{"compound": "trigonal CaScRuO6", "space_group": "P-31c, trigonal", "method": "DFT (r2SCAN)", "total magnetic moment per atom [μB per atom]": 0.11}
{"compound": "orthorhombic HfTa2Ru", "space_group": "Immm, orthorhombic", "system": "99Ru Mössbauer parameters", "method": "DFT (r2SCAN)", "isomer shift (IS) at the Ru site relative to Ru metal [mm/s]": -0.03, "nuclear quadrupole coupling constant of ruthenium [mm/s]": 0.41, "electric field gradient Vzz at Ru [×10²¹ V/m²]": 5.30, "quadrupole asymmetry parameter for ruthenium": 0.95}